LAK gives tetragonal Al4NAs2Sb (I-4) (remark: doubtful: it includes the strain energy of another functional's geometry) an E_form of -0.48 eV atom⁻¹.

r²SCAN predicts that rhombohedral KIrS2 (R-3m) has a near-Fermi-level density of states (DOS, window half-width ≈ 0.2 eV) of 0.183 states/eV per atom and a Fermi-surface average of v_F of 2.103 10⁵ m/s.